When a copper atom occupying a zinc lattice site (site 3 of 5) in Be5Zn5S8Te2 (space group Cm, monoclinic) (1 of 10 replaced) is calculated with PET-OMat-S (machine-learned potential), the ΔE_sub is 0.8 eV.